DFT results

Cu2ZrTi (space group P4mm, #99) by HSE06 => computed band gap 0.00 eV
PtPdGe4 (space group P4/mmm) by HSE06 => computed band gap 0.00 eV
La2SrO4 (space group Fd-3m, #227) by r2SCAN+rVV10 => computed smallest direct gap 4.186 eV
RbCsO2 (space group C2221, #20) by r2SCAN => volume 24.2 Å³/atom
CaMgTe2 (space group R-3m), -1.2% biaxial strain in the (0001) plane by PBEsol => energy relative to the unstrained cell 2.178 meV/atom, mean in-plane stress, positive in tension -1.037 GPa
MgIn2Se4 (space group Fd-3m) by r2SCAN+D3(BJ)-ATM => energy of formation -0.91 eV/atom
Sc2CuLiTe4 (space group I-42m, #121) by LDA (remark: doubtful) => mean electronic relative permittivity 8.196, long-wavelength refractive index (mean over directions) 2.863
InSe (indium(II) selenide) (space group C2/m, #12), +1.5% equibiaxial strain in (100), other strain components zero by r2SCAN+rVV10 (remark: doubtful: it relaxed to a cell whose proportions differ from the given one's by over 8%) => computed smallest direct gap 1.499 eV; vs observed: unstrained InSe (hexagonal layered): smallest direct gap = 1.4 eV
Al2Co (space group Fm-3m, #225) by optB88-vdW (remark: without LO-TO splitting) => top optical phonon 317 cm-1
ZnY3 (space group P4/mmm, #123) by r2SCAN => density of states within about 0.2 eV of the Fermi level 1.210 states/eV per atom, mean Fermi velocity 2.378 10⁵ m/s, Drude plasma energy (mean over directions) 2.711 eV, Drude plasma energy (in the basal plane) 2.866 eV, Drude plasma energy (along c) 2.371 eV, resistivity times mean free path, ρλ (mean over directions) 20.17 10⁻¹⁶ Ω m²
ZrNi2Si2 (space group I4/mmm), -2.25% biaxial strain in the (110) plane by PBEsol (remark: without LO-TO splitting) => top optical phonon 527 cm-1
Hg3CdSTe3 (space group Amm2, #38) by r2SCAN => lowest optical phonon at the zone centre (negative if imaginary) 12.19 cm⁻¹